Calculated properties

When the product complex of the gas-phase ligand exchange Nb(N(CH3)2)5 + Al(CH3)3 → Nb(N(CH3)2)4(CH3) + Al(N(CH3)2)(CH3)2 (singlet) is calculated with ωB97M-V//ωB97X-D3(BJ) (remark: not checked against measurements), the enthalpy change from the free reactants at 298 K is -93.8 kJ/mol. When the product complex of the gas-phase protolysis Ti(CH3CH(CH3)O)4 + HI → Ti(CH3CH(CH3)O)3I + CH3CH(CH3)OH (singlet) is calculated with ωB97M-V//ωB97X-D3(BJ) (remark: not checked against measurements), the enthalpy change from the free reactants at 298 K is -73.4 kJ/mol. We ran ωB97M-V//ωB97X-D3(BJ) on the encounter complex for gas-phase conversion of MoH2Cl3 and AlH3 into MoH3Cl2 and AlH2Cl by ligand exchange (doublet) (remark: not checked against measurements) and found that its enthalpy change from the free reactants at 298 K is -78.9 kJ/mol. When the reactant complex (RC) of the oxidative addition RhCl3(g) + Si2H6(g) → Rh(SiH3)2Cl3(g) (singlet) is calculated with r2SCAN-D4//ωB97X-D3(BJ) (remark: not checked against measurements; a ground state's spin is unsure), the enthalpy change from the free reactants at 298 K is -92.2 kJ/mol. When the product complex of the gas-phase ligand exchange SiH3N(CH3)2 + Ga(CH3)3 → SiH2(CH3)(N(CH3)2) + GaH(CH3)2 (singlet) is calculated with ωB97M-V//ωB97X-D3(BJ) (remark: not checked against measurements), the enthalpy change from the free reactants at 298 K is -96.0 kJ/mol. When the post-reaction complex for the gas-phase ligand metathesis Ti(C2H5)Cl3 + Zn(C2H5)2 → Ti(C2H5)2Cl2 + Zn(C2H5)Cl (singlet) is calculated with r2SCAN-D4//ωB97X-D3(BJ) (remark: not checked against measurements), the enthalpy change from the free reactants at 298 K is -37.6 kJ/mol. When the product complex of the gas-phase abstraction Ti(CH3)2Cp2 + O → Ti(CH2)(CH3)Cp2 + OH (triplet) is calculated with ωB97M-V//ωB97X-D3(BJ) (remark: not checked against measurements), the enthalpy change from the free reactants at 298 K is -43.9 kJ/mol. We ran r2SCAN-D4//ωB97X-D3(BJ) on the post-reaction complex for the gas-phase ligand metathesis WBr5 + AlH(CH3)2 → WHBr4 + Al(CH3)2Br (doublet) (remark: not checked against measurements; strong spin-orbit coupling is left out) and found that its enthalpy change from the free reactants at 298 K is -166.0 kJ/mol. When the encounter complex for gas-phase conversion of MoF5 and SiH2I2 into MoF4I and SiH2FI by ligand exchange (doublet) is calculated with PW6B95-D3(BJ)//ωB97X-D3(BJ) (remark: not checked against measurements), the enthalpy change from the free reactants at 298 K is -35.9 kJ/mol. We ran r2SCAN-D4//ωB97X-D3(BJ) on the product complex of the gas-phase protolysis W((CH3)3CN)2(N(CH3)2)2 + HCOOH → W((CH3)3CN)2(N(CH3)2)(HCOO) + HN(CH3)2 (singlet) (remark: not checked against measurements) and found that its enthalpy change from the free reactants at 298 K is -111.0 kJ/mol. When the product complex in the Zn(SiCl3)(C2H5) + SiCl3CH2CH3 silylation channel of the gas-phase Zn(C2H5)2 + Si2Cl6 reaction (singlet) is calculated with PBE0-D3(BJ)//ωB97X-D3(BJ) (remark: not checked against measurements), the enthalpy change from the free reactants at 298 K is -105.5 kJ/mol. When the encounter complex for gas-phase conversion of InH2Cl and BH3 into InH3 and BH2Cl by ligand exchange (singlet) is calculated with ωB97M-V//ωB97X-D3(BJ) (remark: not checked against measurements), the enthalpy change from the free reactants at 298 K is -110.2 kJ/mol. We ran r2SCAN-D4//ωB97X-D3(BJ) on the pre-reactive complex for the silylation reaction MoI4 + SiHCl3 → Mo(SiCl3)I3 + HI in the gas phase (triplet) (remark: not checked against measurements) and found that its enthalpy change from the free reactants at 298 K is -6.2 kJ/mol. When the product complex of the gas-phase protolysis Ti(N(CH3)2)2Cl2 + HCOOH → Ti(N(CH3)2)(HCOO)Cl2 + HN(CH3)2 (singlet) is calculated with PW6B95-D3(BJ)//ωB97X-D3(BJ) (remark: not checked against measurements), the enthalpy change from the free reactants at 298 K is -121.8 kJ/mol. When an intermediate of the gas-phase ligand exchange Ni(CH2CHCH2)2 + SiH3N(CH3)2 → Ni(CH2CHCH2)(N(CH3)2) + SiH3CH2CHCH2 (singlet, with both the old and the new bonds) is calculated with r2SCAN-D4//ωB97X-D3(BJ) (remark: not checked against measurements), the enthalpy change from the free reactants at 298 K is 55.6 kJ/mol. We ran ωB97M-V//ωB97X-D3(BJ) on the reactant complex of the gas-phase ligand exchange MoHCp(CO)3 + Zn(C2H5)2 → Mo(C2H5)Cp(CO)3 + ZnH(C2H5) (singlet) (remark: not checked against measurements) and found that its enthalpy change from the free reactants at 298 K is -24.5 kJ/mol. We ran PW6B95-D3(BJ)//ωB97X-D3(BJ) on the reactant complex (RC) of the oxidative addition NiCl2(g) + N2H4(g) → Ni(NH2)2Cl2(g) (triplet) (remark: not checked against measurements) and found that its enthalpy change from the free reactants at 298 K is -125.4 kJ/mol. When the product complex of the gas-phase silylation WH2Cp2 + Si2Cl6 → WH(SiCl3)Cp2 + SiHCl3 (singlet) is calculated with PBE0-D3(BJ)//ωB97X-D3(BJ) (remark: not checked against measurements), the enthalpy change from the free reactants at 298 K is -105.1 kJ/mol. We ran PW6B95-D3(BJ)//ωB97X-D3(BJ) on the reactant complex of the gas-phase oxidative addition Ru(cod)(CO)2 + SiH2Cl2 → RuH(SiHCl2)(cod)(CO)2 (singlet; cod: 1,5-cyclooctadiene) (remark: not checked against measurements) and found that its enthalpy change from the free reactants at 298 K is -29.5 kJ/mol. When the reactant complex of the gas-phase abstraction In(CH3)3 + F → In(CH2)(CH3)2 + HF (doublet) is calculated with ωB97M-V//ωB97X-D3(BJ) (remark: not checked against measurements), the enthalpy change from the free reactants at 298 K is -262.5 kJ/mol. We ran PBE0-D3(BJ)//ωB97X-D3(BJ) on the encounter complex for gas-phase conversion of WHCl5 and BH3 into WH2Cl4 and BH2Cl by ligand exchange (singlet) (remark: not checked against measurements) and found that its enthalpy change from the free reactants at 298 K is -44.6 kJ/mol. We ran PBE0-D3(BJ)//ωB97X-D3(BJ) on an intermediate in the gas-phase ligand-exchange reaction SnCl2 + Ga(CH3)3 → Sn(CH3)Cl + Ga(CH3)2Cl (singlet, with both the old and the new bonds) (remark: not checked against measurements) and found that its enthalpy change from the free reactants at 298 K is -54.3 kJ/mol. We ran PW6B95-D3(BJ)//ωB97X-D3(BJ) on the encounter complex for gas-phase conversion of PtCl2(CO)2 and Ga(CH3)3 into Pt(CH3)Cl(CO)2 and Ga(CH3)2Cl by ligand exchange (singlet) (remark: not checked against measurements) and found that its enthalpy change from the free reactants at 298 K is -31.7 kJ/mol. We ran PBE0-D3(BJ)//ωB97X-D3(BJ) on the reactant complex of the gas-phase reaction MoCp2 + Si(OH)(CH3)(OSiH3)2 → MoH(OSi(CH3)(OSiH3)2)Cp2 (triplet; second reactant: a molecular model of a silanol beside a methyl; surface modeled: a low-k organosilicate) (remark: not checked against measurements) and found that its enthalpy change from the free reactants at 298 K is -44.2 kJ/mol. We ran PW6B95-D3(BJ)//ωB97X-D3(BJ) on the reactant complex (RC) of the protolysis In(CH3)3(g) + PH3(g) → In(CH3)2(PH2)(g) + CH4(g) (singlet) (remark: not checked against measurements) and found that its enthalpy change from the free reactants at 298 K is -24.9 kJ/mol. We ran PBE0-D3(BJ)//ωB97X-D3(BJ) on the product complex of the gas-phase silylation Ru(Me-amd)2(CO)2 + SiH2Cl2 → Ru(Me-amd)(SiHCl2)(CO)2 + HMe-amd (singlet; HMe-amd: N,N'-dimethylacetamidine, Me-amd: N,N'-dimethylacetamidinate) (remark: not checked against measurements) and found that its enthalpy change from the free reactants at 298 K is -146.4 kJ/mol. When the reactant complex (RC) of the oxidative addition Pt(CH3)2(CO)(g) + N2H4(g) → Pt(CH3)2(NH2)2(CO)(g) (singlet) is calculated with ωB97M-V//ωB97X-D3(BJ) (remark: not checked against measurements), the enthalpy change from the free reactants at 298 K is -119.3 kJ/mol. We ran PW6B95-D3(BJ)//ωB97X-D3(BJ) on the reactant complex of the gas-phase protolysis W(NH2)3Cl2 + NH3 → W(NH2)4Cl + HCl (doublet) (remark: not checked against measurements; strong spin-orbit coupling is left out) and found that its enthalpy change from the free reactants at 298 K is -66.9 kJ/mol. When the reactant complex (RC) of the protolysis RhCl(CO)2(g) + PH3(g) → Rh(PH2)(CO)2(g) + HCl(g) (singlet) is calculated with PW6B95-D3(BJ)//ωB97X-D3(BJ) (remark: not checked against measurements), the enthalpy change from the free reactants at 298 K is -139.2 kJ/mol. We ran r2SCAN-D4//ωB97X-D3(BJ) on the reactant complex of the gas-phase abstraction Cu(Me-amd) + NH2 → Cu(CH3NC(CH3)NCH2) + NH3 (doublet; Me-amd: N,N'-dimethylacetamidinate) (remark: not checked against measurements) and found that its enthalpy change from the free reactants at 298 K is -270.9 kJ/mol. When the reactant complex of the gas-phase abstraction Pt(acac)2 + CH3 → Pt(CH3C(O)CHC(CH2)O)(acac) + CH4 (doublet; acac: acetylacetonate) is calculated with r2SCAN-D4//ωB97X-D3(BJ) (remark: not checked against measurements), the enthalpy change from the free reactants at 298 K is -5.0 kJ/mol. When the encounter complex for gas-phase conversion of NiHCl and AlH3 into NiH2 and AlH2Cl by ligand exchange (triplet) is calculated with PW6B95-D3(BJ)//ωB97X-D3(BJ) (remark: not checked against measurements), the enthalpy change from the free reactants at 298 K is -170.7 kJ/mol.